Simulation summary

pristine TiN(100), reaction Ru(chd)(CO)3 → Ru(chd)(CO)2* + CO* (Ru(chd)(CO)3 = tricarbonyl(1,3-cyclohexadiene)ruthenium) at a full inhibitor layer of pyridine (bound by pyridine → C5H4N* + ½ H2; 4.5 per nm²), lateral cell area 1.78 nm², under 10 Pa of gas
functional: transition-state theory on rev-vdW-DF2//r²SCAN+rVV10
remark: not checked against measurements; a higher saddle may lie on the way; from a constrained structure, not a true saddle; with estimated vibrations
log10 of the reverse rate constant in s⁻¹ (250 °C): 5.4

methylated amorphous SiO2 (a model of SiOCH), with 2.8 Si-CH3 and 1.4 OH per nm², reaction O-H* + Ir(acac)3 → O-Ir(acac)2* + Hacac (Ir(acac)3 = tris(acetylacetonato)iridium) at a full inhibitor layer of (dimethylamino)trimethylsilane (bound by SiMe3(NMe2) + H* → SiC3H9* + C2H7N; 0.7 per nm²), 1.45 nm² cell, gas at 10 Pa
functional: transition-state theory on HSE06-D3(BJ)//r²SCAN+rVV10
remark: not checked against measurements; one patch of a glass that a learned potential made; the slab may have a lower form; with estimated vibrations
log10 of the reverse rate constant in s⁻¹ (250 °C): 5.2
Arrhenius activation energy of desorption of the gaseous product (250 °C): 1.64 eV
log10 of the rate constant of desorption of the gaseous product in s⁻¹ (250 °C): 2.0

a-Si$_{3}$N$_{4}$ with an areal density of 4.3 per nm² for NH$_{2}$ and 4.3 per nm² for NH, reaction N-H* + BCl3 → N-BCl2* + HCl, lateral cell area 1.16 nm², under 10 Pa of gas
functional: transition-state theory on r²SCAN+rVV10
remark: this method missed its lab check on sticking probabilities; its edge-sharing tetrahedra may be unusually reactive; one patch of a glass that a learned potential made; the adsorbed by-product has given its proton to another atom; the slab has a lower form
log10 of the reverse rate constant in s⁻¹ (250 °C): 10.9

hydroxylated ZrO$_{2}$($\bar{1}$11) in the monoclinic phase, with 4.5 bridging OH/nm², reaction [C4H10O3P]H* + MoO2Cl2 → [C4H10O3P]MoO2Cl* + HCl at a full inhibitor layer of butylphosphonic acid (bound by BuPO3H2 + OH* → PC4H10O3* + H2O; 4.5 per nm²), lateral cell area 1.33 nm², under 10 Pa of gas
functional: transition-state theory on HSE06-D3(BJ)//r²SCAN+rVV10
remark: not checked against measurements; a chelated product may be lower; an unconfirmed saddle; the reference layer relaxed to a lower form; with estimated vibrations
log10 of the reverse rate constant in s⁻¹ (400 °C): 7.9

clean (110) facet of W, reaction Hf(NEtMe)4 → C12H31HfN4* + H* (by C-H scission; Hf(NEtMe)4 = tetrakis(ethylmethylamido)hafnium) at a full inhibitor layer of butanethiol (bound by BuSH → C4H9* + S* + ½ H2; 2.7 per nm²), less one molecule per cell,, lateral cell area 1.48 nm², under 10 Pa of gas
functional: transition-state theory on r²SCAN+rVV10
remark: not checked against measurements; a product has no bond to the surface, and might desorb; with estimated vibrations
log10 of the reverse rate constant in s⁻¹ (250 °C): 11.4

clean (110) facet of Mo, reaction MoOF4 → MoF4* + O* at a full inhibitor layer of butanethiol (bound by BuSH → C4H9S* + ½ H2; 5.9 per nm²), less one molecule per cell,, lateral cell area 1.54 nm², under 10 Pa of gas
functional: transition-state theory on r²SCAN+rVV10
remark: not checked against measurements; from a constrained structure, not a true saddle; the inhibitors move aside, over an unknown barrier; the rate leaves out the wait in a deeper state, so may be far too fast; the top may be a constrained point on the way into the layer; with estimated vibrations
log10 of the reverse rate constant in s⁻¹ (400 °C): -2.5
log10 of the reaction probability per collision (400 °C): 0.0

amorphous Ta$_{2}$O$_{5}$ with 4.7 OH/nm², reaction O-H* + HfCpCl3 → O-Hf(C5H5)Cl2* + HCl (HfCpCl3 = trichloro(cyclopentadienyl)hafnium), lateral cell area 1.27 nm², under 10 Pa of gas
functional: transition-state theory on r²SCAN+rVV10
remark: this method missed its lab check on sticking probabilities; one patch of a glass that a learned potential made; other bonds change too; the slab has a lower form; with estimated vibrations
log10 of the reverse rate constant in s⁻¹ (250 °C): 10.3
log10 of the reaction probability per collision (250 °C): 0.0

amorphous HfO$_{2}$ with 6.7 OH/nm², reaction [C4H9S]* + MoO2Cl2 → Cl* + [C4H9S]MoO2Cl at a full inhibitor layer of butanethiol (bound by BuSH + OH* → C4H9S* + H2O; 3.3 per nm²), lateral cell area 1.19 nm², under 10 Pa of gas
functional: transition-state theory on HSE06-D3(BJ)//r²SCAN+rVV10
remark: not checked against measurements; from a constrained structure, not a true saddle; in the adsorbed product the ligand only bridges to the surface; one patch of a glass that a learned potential made; the constraint may raise the top; the products lie above the transition state; with estimated vibrations
log10 of the reverse rate constant in s⁻¹ (400 °C): 12.2